According to PBEsol, BaAl2Se2Te2 (Cccm, No. 66) has a volume per atom of 31.3 Å3/atom.
At the PBEsol level, HfSnO4 (hafnium tin oxide) (I41/amd, No. 141) shows a formation energy of -2.46 eV/atom.
According to r2SCAN, Ti2CrFe intermetallic (Fm-3m, No. 225) (remark: doubtful) has a lowest ω_opt(Γ) (< 0 if imaginary) of 218.1 1/cm.
According to r2SCAN, NbNi2 intermetallic (P6/mmm, No. 191) (external pressure of 12 GPa) (remark: without LO-TO splitting) has a maximum zone-center phonon frequency (no LO-TO splitting) of 297 1/cm.
According to PBEsol, TiHfNbIr (F-43m) has a volume per atom of 16.5 Å3/atom.
At the LAK level, TaNb3AsSb3 (Pmm2, No. 25) (remark: doubtful: it includes the strain energy of another functional's geometry) shows a formation energy of -0.19 eV/atom.
According to r2SCAN, RuIr5 intermetallic (Cmmm, No. 65) (biaxially strained by +1% in the (001) plane) has a volume per atom of 14.3 Å3/atom.
According to LDA, MgHgGe2As4 (I-4) (+2.4% uniaxial strain along [001]) has a computed band-gap energy of 0.00 eV.